Simulation summary

When the (100) surface of Mn3Ga2Al2 [C2/m] (4.0 Å film) is calculated with HISS (remark: doubtful: it includes the strain energy of another functional's geometry), the surface energy is 1.17 J/m².
When the (11-20) surface of Ti4GaAlN2 [P-6m2] (4.5 Å film) is calculated with r²SCAN, the surface energy is 2.28 J/m².
When the (11-20) surface of SnSc2N [P63/mmc, hexagonal] (8.2-Å-thick slab) is calculated with PBEsol, the surface energy is 1.64 J/m².
When the (110) surface of Co4NiAl5 [P4/mmm] (8.0 Å film) is calculated with MEAM (force field), the surface energy is 1.66 J/m².
We ran r2SCAN+rVV10+SOC on the (10-11) surface of Sn6V6Hf [P6/mmm, hexagonal] (4.1-Å-thick slab) (remark: doubtful: it includes the strain energy of another functional's geometry) and found that its surface energy is 1.59 J/m².
We ran PET-OMat-S (machine-learned potential) on the (11-20) surface of ordered Hf0.75Ti0.25As [P3m1, trigonal] (5.6-Å-thick slab) and found that its surface energy is 1.37 J/m².
When the (001) surface of CuAu8 [I4/mmm, tetragonal] (7.9-Å-thick slab) is calculated with EAM (force field), the surface energy is 1.30 J/m².
We ran PBEsol on the (0001) surface of AgPt2Sc4 [R-3m, rhombohedral] (14.8-Å-thick slab) and found that its surface energy is 1.11 J/m².
When the (100) surface of MgSc2Au2 [P4/mbm] (19.1 Å film) is calculated with PET-OMat-S (machine-learned potential), the surface energy is 1.33 J/m².
We ran r2SCAN+D3(BJ)-ATM on the (10-11) surface of ζ-V4C3 (10.0-Å-thick slab) and found that its surface energy is 3.89 J/m².
We ran PBEsol on the (110) surface of TiTa2C2 [C2/c] (4.4 Å film) and found that its surface energy is 3.52 J/m².
We ran r2SCAN+rVV10 on the (110) surface of Al5AgNi4 [P4/mmm, tetragonal] (6.1-Å-thick slab) and found that its surface energy is 1.79 J/m².
When the (10-11) surface of In2NbTa2Se6 [R32, rhombohedral] (10.1-Å-thick slab) is calculated with HSE06 (remark: doubtful: it includes the strain energy of another functional's geometry), the surface energy is 0.87 J/m².
We ran r2SCAN+SOC on the (001) surface of In3Pt2Y2 [C2/m, monoclinic] (13.6-Å-thick slab) and found that its surface energy is 1.07 J/m².
When the (100) surface of AlTa4Ge [I422, tetragonal] (12.5-Å-thick slab) is calculated with rev-vdW-DF2 (remark: doubtful: it includes the strain energy of another functional's geometry), the surface energy is 2.81 J/m².
When the (10-10) surface of Cu4Ti3Ge2 [P-62m, hexagonal] (15.9-Å-thick slab) is calculated with PBEsol, the surface energy is 2.16 J/m².